Crystal  Space group  System  Method  Remark  γ_surf [J/m²]
MgCd4O5  I4/mmm  (110) surface, 9.3 Å film  HSE06  -  0.56
CaPtP(11-20)  P-6m2  10.0 Å thin film  r2SCAN  -  1.23
RuFeIrSi  F-43m  (110) surface, 8.3 Å film  PET-OMat-S (machine-learned potential)  -  1.73
Ga2Al3As3Sb2  I-4m2  (100) surface, 4.2 Å film  r2SCAN  -  0.56
B4NP2As  Cm  (010) surface, 6.1 Å film  r2SCAN  -  0.49
YRh2Sn(1 0 0)  I4/mmm  11.1 Å thin film  TM  doubtful: it includes the strain energy of another functional's geometry  1.53
YAuSi(10-10)  P-62m  18.0 Å thin film  PBEsol  -  1.70
Y4Ir2Pd(10-11)  R-3m  12.3 Å thin film  LDA  doubtful: it includes the strain energy of another functional's geometry  1.51
Ti2Ge(1 0 1)  P4/nmm  9.7 Å thin film  HSEsol  doubtful: it includes the strain energy of another functional's geometry  2.55
BaHgAsF  P4/nmm  (100) surface, 8.9 Å film  HSE06  doubtful: it includes the strain energy of another functional's geometry  0.45
WMo9(1 1 0)  P4/mmm  4.4 Å thin film  r2SCAN+SOC  doubtful: it includes the strain energy of another functional's geometry  2.94
Y5Ru4Ni  P4/mmm  (101) surface, 13.2 Å film  r2SCAN+rVV10  -  2.17
orthorhombic AgGaS2(0 1 0)  -  7.9 Å thin film  PBEsol  -  0.39
BaMg2PtAu(1 0 0)  I4mm  4.4 Å thin film  HSE06  doubtful: it includes the strain energy of another functional's geometry  0.77
MgHg2Te3(0 1 0)  Cc  6.9 Å thin film  MS-B86bl  doubtful: it includes the strain energy of another functional's geometry  0.18
MgZnO2  P-4m2  (100) surface, 4.9 Å film  SevenNet-l3i5+D3(BJ) (machine-learned potential)  -  1.43
Zr2Cu  I4/mmm  (110) surface, 9.0 Å film  PET-MAD-S 1.6 (machine-learned potential)  -  1.87
FeAl(0 0 1)  Imma  12.3 Å thin film  PET-OMat-S (machine-learned potential)  -  1.57
Sc2Pd2Ge3  Cmcm  (110) surface, 7.8 Å film  HSEsol  doubtful: it includes the strain energy of another functional's geometry  1.53
LuBiO4(0 1 0)  C2/c  16.4 Å thin film  HSE06  -  1.20
TaNb2Ru5  Pbam  (100) surface, 8.1 Å film  r2SCAN+SOC  doubtful: it includes the strain energy of another functional's geometry  2.99
RbNaZnS2(1 0 0)  C2/c  10.1 Å thin film  LDA  doubtful: it includes the strain energy of another functional's geometry  0.58
Mg3N2  P63/mmc  (10-10) surface, 9.0 Å film  LDA  doubtful: it includes the strain energy of another functional's geometry  1.49
Bi3InS6(0 1 0)  P2_1/m  6.0 Å thin film  LDA  doubtful: it includes the strain energy of another functional's geometry  0.75